DFT-LDA run on BiSbSe₃ (R3m), external pressure of 8 GPa finished: N(E) within ~0.2 eV of EF = 0.227 states/eV per atom
PBE+D3(BJ) run on Zn₅Ge (R32), +2.25% biaxial strain parallel to (0001) finished: N(E) within ~0.2 eV of EF = 0.305 states/eV per atom
revTPSS run on PbO-type iron telluride finished: N(E) within ~0.2 eV of EF = 0.586 states/eV per atom, mean carrier speed at the Fermi energy = 3.206 10⁵ m/s, spin polarization near EF = 36.00 %, maximum spin magnetic moment on a single atom = 2.060 μB; vs measured: ordered moment 2.3 μB (for Fe, approximate)
DFT (PBEsol) run on SiSn (Cm), +2% biaxial strain in the (100) plane, other dimensions held finished: N(E) within ~0.2 eV of EF = 0.062 states/eV per atom, strain energy per atom = 9.137 meV atom⁻¹, average of the two in-plane principal stresses (tension taken as positive) = 2.653 GPa
DFT (PBEsol) run on gallium-I, -2% axial strain in the [010] direction finished: N(E) within ~0.2 eV of EF = 0.237 states/eV per atom, mean carrier speed at the Fermi energy = 7.825 10⁵ m/s, strain energy per atom = 2.618 meV atom⁻¹, uniaxial stress σ (positive in tension) = -1.861 GPa
WC run on TaTi3Si4 (Pmm2), on the lattice of ZrTi3Si4 finished: N(E) within ~0.2 eV of EF = 0.631 states/eV per atom
PBEsol+SOC run on Zn3CTe (Pmmm), at 8 GPa finished: N(E) within ~0.2 eV of EF = 0.204 states/eV per atom
r²SCAN+rVV10 run on Co₃Ti₃Ge₂Si (P-6), +3% [11-20]/[1-100] shear strain finished: N(E) within ~0.2 eV of EF = 0.695 states/eV per atom
DFT (PBE) run on CaHg2Sb2 (I4/mmm) finished: N(E) within ~0.2 eV of EF = 0.481 states/eV per atom
DFT (PBE) run on Zn₂HfSr (P4/mmm), +1% axial strain in the [001] direction finished: N(E) within ~0.2 eV of EF = 0.607 states/eV per atom, strain energy per atom = 0.310 meV atom⁻¹, uniaxial stress σ (positive in tension) = 0.532 GPa
DFT-LDA run on Sn₂CuAg₅ (Pm), -0.5% axial strain in the [001] direction finished: N(E) within ~0.2 eV of EF = 0.265 states/eV per atom, strain energy per atom = 0.117 meV atom⁻¹, uniaxial stress σ (positive in tension) = -0.336 GPa
DFT (PBE) run on SnNbSr₂O₆ (P4/mmm) finished: N(E) within ~0.2 eV of EF = 0.329 states/eV per atom
DFT (r2SCAN) run on ReWS₄, 2D slab, uniaxial strain of +1% in the sheet plane, transverse to the shortest primitive vector finished: N(E) within ~0.2 eV of EF = 0.419 states/eV per atom
DFT (PBE) run on Ni₄Co₂FeMn (Pmm2), -0.5% biaxial strain parallel to (010) finished: N(E) within ~0.2 eV of EF = 0.896 states/eV per atom, spin polarization near EF = -30.27 %, maximum spin magnetic moment on a single atom = 3.241 μB, strain energy per atom = 0.415 meV atom⁻¹, average of the two in-plane principal stresses (tension taken as positive) = -1.166 GPa
AM05 run on tetragonal SRO (I4/mcm) finished: N(E) within ~0.2 eV of EF = 0.592 states/eV per atom, spin polarization near EF = -15.12 %, maximum spin magnetic moment on a single atom = 1.016 μB; vs measured: SrRuO3 (perovskite, Pnma): ordered moment 1.4 μB (for Ru, neutron diffraction)
DFT-LDA run on TaHfS2Se2 (P3m1), on the lattice of TaMoS2Se2 finished: N(E) within ~0.2 eV of EF = 0.551 states/eV per atom
DFT (PBEsol) run on Al₄As₃ (R-3m), same cell size and shape as Sn₄As₃ (remark: doubtful) finished: N(E) within ~0.2 eV of EF = 0.397 states/eV per atom
rSCAN run on CoRh (P-6m2), +1.2% biaxial strain parallel to (10-10) finished: N(E) within ~0.2 eV of EF = 0.811 states/eV per atom, mean carrier speed at the Fermi energy = 4.503 10⁵ m/s, spin polarization near EF = -50.67 %, maximum spin magnetic moment on a single atom = 2.095 μB
DFT (r2SCAN) run on hcp cadmium finished: N(E) within ~0.2 eV of EF = 0.213 states/eV per atom, mean carrier speed at the Fermi energy = 13.88 10⁵ m/s
LAK run on RuWCN (P63mc) finished: N(E) within ~0.2 eV of EF = 0.571 states/eV per atom
DFT (PBEsol) run on NbTiPb₂O₆ (P4/mmm), -2.25% biaxial strain parallel to (001) finished: N(E) within ~0.2 eV of EF = 0.245 states/eV per atom
LAK run on AlWTi (Fmm2), -0.8% axial strain in the [010] direction finished: N(E) within ~0.2 eV of EF = 0.728 states/eV per atom
LAK run on Al₂CdCSi (P3m1), external pressure of 3 GPa finished: N(E) within ~0.2 eV of EF = 0.301 states/eV per atom
DFT (r2SCAN) run on VSi₃C₄ (P3m1), same cell size and shape as NbSi₃C₄ finished: N(E) within ~0.2 eV of EF = 0.165 states/eV per atom, spin polarization near EF = 65.79 %, maximum spin magnetic moment on a single atom = 0.969 μB
DFT (PBEsol) run on C54 titanium disilicide, +0.75% axial strain in the [010] direction finished: N(E) within ~0.2 eV of EF = 0.365 states/eV per atom, strain energy per atom = 0.729 meV atom⁻¹, uniaxial stress σ (positive in tension) = 2.483 GPa
DFT-LDA run on TaSiC₂ (P3m1) finished: N(E) within ~0.2 eV of EF = 0.508 states/eV per atom, mean carrier speed at the Fermi energy = 3.239 10⁵ m/s
r²SCAN+rVV10 run on Pt₃CoGeSi₃ (Pm) finished: N(E) within ~0.2 eV of EF = 0.265 states/eV per atom
DFT (PBE) run on NbHf₂O₆ (P-3m1), -2.4% axial strain in the [0001] direction (remark: doubtful: the average over energy may be far from the value at the Fermi level itself, and can even change the other way) finished: N(E) within ~0.2 eV of EF = 0.720 states/eV per atom
DFT (r2SCAN) run on Al₃Pd₃Sc₂ (P-4m2), (001) in-plane biaxial strain of +2.25%, no out-of-plane cell relaxation finished: N(E) within ~0.2 eV of EF = 0.730 states/eV per atom, strain energy per atom = 13.07 meV atom⁻¹, average of the two in-plane principal stresses (tension taken as positive) = 5.292 GPa
DFT (r2SCAN) run on V₂ScYO₆ (P-3m1), antiferromagnetic order between adjacent (0001) planes finished: N(E) within ~0.2 eV of EF = 0.298 states/eV per atom, maximum spin magnetic moment on a single atom = 1.862 μB
DFT (PBE) run on CrMnTe2 (P-3m1), on the lattice of CrFeTe2 finished: N(E) within ~0.2 eV of EF = 1.183 states/eV per atom, mean carrier speed at the Fermi energy = 2.292 10⁵ m/s, spin polarization near EF = -34.04 %, maximum spin magnetic moment on a single atom = 2.850 μB
PBE+rVV10L run on Sc₂AgNaTe₂Se₂ (P4/mmm) finished: N(E) within ~0.2 eV of EF = 0.263 states/eV per atom